First-principles data

We ran HSE on Pb4SnSe2Te3 [R3m] and found that its calculated E_g (direct) is 0.713 eV.

We ran GGA-PBEsol on RhLiNa2H6 [Fm-3m] and found that its low-frequency dielectric constant is 11.

When chalcopyrite GaCuS2 is calculated with GGA-PBEsol (remark: doubtful: two programs disagree under PBEsol), the calculated E_g is 0.7 eV. Measurements on it find a band gap of 2.43 eV (chalcopyrite, direct).

We ran r²SCAN on InGaNBi [Pmn21] (on the lattice of InGaNSb) and found that its lowest zone-center optical phonon frequency (negative if imaginary) is 33.19 1/cm.